MnCl4 (C2/c), neutral Mn vacancy, 30-atom cell, Mn-rich / rVV10 / E_f: 5.66 eV
titanium molybdenum carbide (Ti3MoC3) (Cmcm) / GGA-PBEsol / volume: 11.0 Å³/atom
orthorhombic Bi2Se3 (Pnma) / PET-OMAD-S (machine-learned potential) / formation enthalpy: -0.37 eV/atom; vs observed: Bi2Se3 (R-3m): formation enthalpy = -33.5 kcal/mol (298 K, high-temperature calorimetry)
MnGeCl4 (C2/m), neutral vacant Mn site, relative to the pure elements, supercell of 36 atoms / r2SCAN+rVV10 / E_f: 3.58 eV
Ti3Si (Pm-3n), neutral Ti vacancy, 32-atom cell / HSE06 hybrid DFT / density of states N(E) averaged over approximately EF ± 0.4 eV: 0.932 states/eV per atom
manganese rhodium selenide (MnRh5Se8) (I-4m2), neutral interstitial H atom, 28-atom host supercell / GGA-PBEsol / displacement d_max of the most displaced host atom: 0.178 angstrom
Pt3Al intermetallic (Pm-3m), (311)-oriented surface, 4.7-Å-thick slab / GGA-PBEsol / E_vac − EF: 5.29 eV
indium gallium aluminum antimonide (InGaAl4Sb6) (Pm), neutral antisite In on the Sb sublattice (site 6 of 6), 48-atom host supercell / r2SCAN meta-GGA / average outward movement of the atoms coordinating the defect site: -0.026 angstrom / displacement d_max of the most displaced host atom: 0.093 angstrom